Simulation summary

cubic SrRu4Bi12 in Im-3 by r2SCAN+rVV10 → average volume of strontium atoms by Bader partitioning 20.8 Å^3, average volume of ruthenium atoms by Bader partitioning 20.5 Å^3, average volume of bismuth atoms by Bader partitioning 29.4 Å^3
trigonal Rb3Bi2Br3Cl6 in P321 by r2SCAN+rVV10 → average volume of rubidium atoms by Bader partitioning 32.1 Å^3, average volume of bismuth atoms by Bader partitioning 20.4 Å^3, average volume of bromine atoms by Bader partitioning 40.6 Å^3, average volume of chlorine atoms by Bader partitioning 37.0 Å^3
tetragonal CaZrCu2 in P4/mmm by DFT-r2SCAN → average volume of calcium atoms by Bader partitioning 14.9 Å^3, average volume of zirconium atoms by Bader partitioning 15.8 Å^3, average volume of copper atoms by Bader partitioning 23.8 Å^3
tetragonal TaPd5Au2 in I4/mmm by DFT-r2SCAN → average volume of tantalum atoms by Bader partitioning 12.7 Å^3, average volume of palladium atoms by Bader partitioning 15.5 Å^3, average volume of gold atoms by Bader partitioning 17.8 Å^3
monoclinic K3U2TiS6 in C2/m by DFT-r2SCAN → average volume of potassium atoms by Bader partitioning 20.9 Å^3, average volume of uranium atoms by Bader partitioning 20.7 Å^3, average volume of titanium atoms by Bader partitioning 11.9 Å^3, average volume of sulfur atoms by Bader partitioning 31.0 Å^3
tetragonal Rb3Cr(O2)4 in I-42m by DFT-r2SCAN → average volume of rubidium atoms by Bader partitioning 24.9 Å^3, average volume of chromium atoms by Bader partitioning 6.3 Å^3, average volume of oxygen atoms by Bader partitioning 13.6 Å^3
monoclinic Sc2SnTe4 in C2/m by r2SCAN+rVV10 → average volume of scandium atoms by Bader partitioning 11.9 Å^3, average volume of tin atoms by Bader partitioning 25.6 Å^3, average volume of tellurium atoms by Bader partitioning 43.2 Å^3
K3Lu(PO4)2 in P21/m by DFT-r2SCAN → average volume of potassium atoms by Bader partitioning 18.5 Å^3, average volume of lutetium atoms by Bader partitioning 11.9 Å^3, average volume of phosphorus atoms by Bader partitioning 2.8 Å^3, average volume of oxygen atoms by Bader partitioning 16.1 Å^3
MnTiO4 in Cccm by r2SCAN+U → average volume of manganese atoms by Bader partitioning 6.6 Å^3, average volume of titanium atoms by Bader partitioning 6.9 Å^3, average volume of oxygen atoms by Bader partitioning 13.0 Å^3
cubic SrLaAuZn in F-43m by DFT-r2SCAN → average volume of strontium atoms by Bader partitioning 19.3 Å^3, average volume of lanthanum atoms by Bader partitioning 25.3 Å^3, average volume of gold atoms by Bader partitioning 35.5 Å^3, average volume of zinc atoms by Bader partitioning 28.6 Å^3
monoclinic K2NaErBr6 in P2_1/c by r2SCAN+rVV10 → average volume of potassium atoms by Bader partitioning 21.8 Å^3, average volume of sodium atoms by Bader partitioning 9.4 Å^3, average volume of erbium atoms by Bader partitioning 15.0 Å^3, average volume of bromine atoms by Bader partitioning 41.3 Å^3
triclinic C17H14FeO3 in P-1 by r2SCAN+rVV10 → average volume of iron atoms by Bader partitioning 9.2 Å^3, average volume of hydrogen atoms by Bader partitioning 6.4 Å^3, average volume of carbon atoms by Bader partitioning 10.3 Å^3, average volume of oxygen atoms by Bader partitioning 19.4 Å^3
Mn3Co2 in R-3m by DFT-r2SCAN → average volume of manganese atoms by Bader partitioning 11.8 Å^3, average volume of cobalt atoms by Bader partitioning 13.1 Å^3
BaSn2VF8 in P-1 by r2SCAN+U → average volume of barium atoms by Bader partitioning 24.3 Å^3, average volume of tin atoms by Bader partitioning 21.6 Å^3, average volume of vanadium atoms by Bader partitioning 11.0 Å^3, average volume of fluorine atoms by Bader partitioning 14.6 Å^3
cubic Rb2CaMnF6 in Fm-3m by r2SCAN+U → average volume of rubidium atoms by Bader partitioning 24.7 Å^3, average volume of calcium atoms by Bader partitioning 11.2 Å^3, average volume of manganese atoms by Bader partitioning 9.7 Å^3, average volume of fluorine atoms by Bader partitioning 15.6 Å^3
tetragonal Rb3Au2I in I4/mmm by DFT-r2SCAN → average volume of rubidium atoms by Bader partitioning 30.9 Å^3, average volume of gold atoms by Bader partitioning 57.1 Å^3, average volume of iodine atoms by Bader partitioning 62.4 Å^3
tetragonal AgHgF4 in I4/mcm by DFT-r2SCAN → average volume of silver atoms by Bader partitioning 15.7 Å^3, average volume of mercury atoms by Bader partitioning 16.8 Å^3, average volume of fluorine atoms by Bader partitioning 12.9 Å^3
tetragonal SrCoGa in P4/nmm by r2SCAN+rVV10 → average volume of strontium atoms by Bader partitioning 22.2 Å^3, average volume of cobalt atoms by Bader partitioning 17.1 Å^3, average volume of gallium atoms by Bader partitioning 28.4 Å^3
Y6Ag5Ge in Cmmm by DFT-r2SCAN → average volume of yttrium atoms by Bader partitioning 17.0 Å^3, average volume of silver atoms by Bader partitioning 29.8 Å^3, average volume of germanium atoms by Bader partitioning 32.3 Å^3
YRuB in P-6m2 by DFT-r2SCAN → average volume of yttrium atoms by Bader partitioning 14.9 Å^3, average volume of ruthenium atoms by Bader partitioning 21.7 Å^3, average volume of boron atoms by Bader partitioning 12.0 Å^3
BaMg2AuGa in I4mm by DFT-r2SCAN → average volume of barium atoms by Bader partitioning 28.5 Å^3, average volume of magnesium atoms by Bader partitioning 8.9 Å^3, average volume of gold atoms by Bader partitioning 42.2 Å^3, average volume of gallium atoms by Bader partitioning 38.9 Å^3
orthorhombic CeSc2WO8 in Cmmm by DFT-r2SCAN → average volume of cerium atoms by Bader partitioning 15.7 Å^3, average volume of scandium atoms by Bader partitioning 8.6 Å^3, average volume of tungsten atoms by Bader partitioning 8.6 Å^3, average volume of oxygen atoms by Bader partitioning 13.8 Å^3
trigonal Ba2Pd4InSn in P-3m1 by DFT-r2SCAN → average volume of barium atoms by Bader partitioning 29.2 Å^3, average volume of palladium atoms by Bader partitioning 24.5 Å^3, average volume of indium atoms by Bader partitioning 24.7 Å^3, average volume of tin atoms by Bader partitioning 26.8 Å^3
C10H16ClN3O3 in P-1 by r2SCAN+rVV10 → average volume of carbon atoms by Bader partitioning 9.1 Å^3, average volume of hydrogen atoms by Bader partitioning 4.9 Å^3, average volume of oxygen atoms by Bader partitioning 17.8 Å^3, average volume of nitrogen atoms by Bader partitioning 9.7 Å^3, average volume of chlorine atoms by Bader partitioning 33.9 Å^3